Calculated properties

Compound & Case & Functional & Remark & Result \\
\hline
the gas-phase protolysis TiI4 + HN(CH3)2 → Ti(N(CH3)2)I3 + HI & - & transition-state theory with Eckart tunneling on ωB97M-V//ωB97X-D3(BJ) & this method missed its lab check on rates & log10 of the reaction efficiency k/k$_{coll}$ at 300 °C in the high-pressure limit -7.0 \\
the gas-phase reaction Hf(OMe)4 → Hf(OMe)3 + OMe & - & a collision-limit estimate on CCSD(T)//PBE0-D3(BJ) & not checked against measurements & log10 of an upper bound on the high-pressure rate constant in s⁻¹ at 200 °C -34.7; log10 of an upper bound on the high-pressure rate constant in s⁻¹ at 300 °C -25.1; log10 of an upper bound on the high-pressure rate constant in s⁻¹ at 400 °C -18.3 \\
HBr-dosed clean amorphous InGaZnO$_{4}$, 0.9 HBr/nm² & recoil ejection of Br from the surface, 1.16 nm² slab at 0 K, outermost Br launched along the outward normal, 2 bonds to substrate Zn & r2SCAN & a learned potential made the glass & mean length of its Br–Zn bonds with the surface prior to the kick 2.49 Å; Bader charge on the kicked Br atom before the kick -0.55 e; pre-recoil average Bader net charge of the zinc atoms bonded to it 1.24 e \\
O on the N site at the (10$\bar{1}$1) twin boundary in WC-type TaN & solute concentration at the boundary of 1 atom/0.90 nm² & r2SCAN & not checked against measurements & change in ideal work of separation per segregant atom, Rice-Wang thermodynamic model, segregant at its most favourable site on either fracture surface (negative if embrittling) -1.27 eV; W$_{sep}$(segregated) − W$_{sep}$(clean), solute at the lowest-energy site on either fracture surface -0.23 J m⁻²; surface segregation energy from a substitutional site in bulk TaN, solute at its most stable site on either fracture surface (negative if bound) -1.94 eV \\